First-principles data

## SnMoSeS3 [Pm, #6]
MACE-MPA-0 (machine-learned potential) results
remark: doubtful: it includes the strain energy of another functional's geometry
energy of mixing from SnMoSe4 and SnMoS4 in the P21/m structure: 2.628 meV/atom